Calculated properties

Within optB86b-vdW on r2SCAN geometries, dissolved Rh in cubic ZrC (space group Fm-3m, #225) (chemical potentials bounded by the elemental phases or spontaneous vacancy formation, competing compounds not considered) (remark: the same calculation in r2SCAN missed its lab check) is found to have an activation energy for C-vacancy-mediated diffusion at equilibrium under Zr-rich conditions, referenced to the most stable site of 2.39 eV and an equilibrium activation energy for diffusion by the C vacancy mechanism, relative to its most stable site (C-rich limit) of 5.44 eV.
the Si-Ge bond oxidation intermediate of Si(GeH3)(OH)2-GeH3 (cluster model of SiGe) with HO2⁻ in aqueous solution (no further explicit waters, etchant at 1 mol/L, multistep oxidation; at this point: adduct) was studied in ωB97M-V/SMD//B3LYP-D4, where its WBI of the Si–Ge bond to the leaving group equals 0.80, its IAO charge on the central Si atom equals 1.30 e and its IAO charge q(Ge) of the leaving atom equals 0.09 e.
Within r2SCAN, tin at the Σ3 (111) coherent twin boundary with a [1-10] tilt axis in fcc iridium (1.3 solutes per nm² of boundary) (remark: this method missed its lab check) is found to have a segregation energy at the most stable site, relative to the most stable site in bulk Ir (negative = bound) of -0.10 eV.
Within harmonic transition-state theory on RPBE//rev-vdW-DF2, the reaction HCOOH* → HCO* + OH* on Ru(0001) precovered with 1.3 chd per nm² (1.59 nm² cell, chd: 1,3-cyclohexadiene) (remark: an adsorbed state may be short-lived; the search may have missed a lower arrangement of the layer) is found to have a log10(k_rev/s⁻¹) at 300 °C, per site at unit coverages of 5.6.
Within r2SCAN, an In atom (bonded to 5 O; 3.71 Å from the defect) at an O vacancy (charge +2; the missing O was bonded to 3 In and 1 Zn; nearest metals Zn at 2.1 Å, In at 2.4 Å, In at 2.5 Å, In at 2.6 Å and In at 3.1 Å) in indium zinc oxide (amorphous, 5 In per 1 Zn) (remark: such values missed their lab check, which had only other elements; a learned potential made the glass) is found to have a C_Q (e²qQ/h) of ¹¹⁵In of 205 MHz and an asymmetry η_Q of the quadrupole coupling tensor of 0.27.
A nickel substitutional on titanium in anatase (TiO2) (charge +2, spin 1, about C2 symmetry, nucleus: O with 1 Ni at 1.84 Å and 2 Ti at 1.98 to 1.99 Å, 2.59 Å from the atom with the most spin, mean of 2 alike) was studied in r2SCAN on HSE06 geometries (remark: a lower, rearranged state exists), where its ¹⁷O quadrupole coupling constant equals -7.40 MHz and its local spin population from Voronoi analysis equals 0.008 electrons.
gaseous SiHBr2 (name: dibromosilyl radical) was studied in binary-encounter-Bethe (BEB) theory on G0W0 levels//ωB97X-D3(BJ) (remark: this method missed its lab check), where its peak electron-impact TICS equals 12.3 Å².
Within r2SCAN+rVV10, O-deficient, La-doped monoclinic HfO2 (P21/c), 6.25% of cation sites holding La and 1.56% of O sites empty for charge neutrality (epitaxial constraint: polar phase (001), biaxial strain 0%, orientation of lowest energy for this phase, 1 SQS, Hf30La2O63) is found to have an average QTAIM atomic charge of La of 2.13 e, an average QTAIM atomic charge of Hf of 2.72 e and an average QTAIM atomic charge of O of -1.36 e.
The reaction Ge-O + CH3OH → Ge-OCH3 + H-O of one molecule with one Ge-O bond in a-GeO2 (a single 1.77 Å bond, picked for its low product energy, between the attacked Ge (bound to 4 O) and the leaving O (bound to 2 Ge, bond angle 111°)) was studied in r2SCAN+rVV10 (remark: barely checked against measurements; a learned potential made the glass; other bonds change too; probably about 0.2 eV too low, to judge by coupled cluster on molecules; the attacked bond doesn't fully break), where its saddle-point energy (isolated molecule + pristine glass taken as zero) equals -0.13 eV and its activation barrier ΔE‡ referenced to the molecule's most stable precursor state at the bond equals 0.92 eV.
Sn_Al in NiAl(100) (Al termination, depth 2.9 Å) was studied in rev-vdW-DF2, where its Δz of Sn from the topmost clean-surface atoms (positive outward) equals -2.80 Å, its distance of Sn from the ideal lattice position equals 0.05 Å, its Sn–Ni NN distance equals 2.59 Å, its Sn–Al NN distance equals 2.92 Å, its Bader effective charge of Sn equals 0.09 e and its maximum relaxation distance of any host atom equals 0.14 Å.
Within r2SCAN on HSE06 geometries, the complex formed by a niobium substitutional on zirconium and a hafnium substitutional on zirconium in monoclinic ZrO2 (charge -1, spin 1, about C1 symmetry, nucleus: Nb with 7 O at 2.11 to 2.28 Å, part of the defect and with the most spin) (remark: transition-metal guests' couplings missed their lab check; much of the isotropic part may be the PAW potential's error; the PAW potential put a test molecule's isotropic part far off; the orbital term is left out, and may be large; in a test radical the isotropic part was over 25% off the all-electron value) is found to have an isotropic hyperfine parameter a(⁹³Nb) of -241 MHz.
The etch reaction LaCl3(s) + HNMe2(g) → LaCl2(NMe2)(g) + HCl(g) of LaCl3 bulk (space group P63/m) was studied in HSE06-D3(BJ)//r2SCAN+rVV10 (remark: only r2SCAN+rVV10 has a lab check's verdict), where its net reaction energy per atom removed equals 4.90 eV.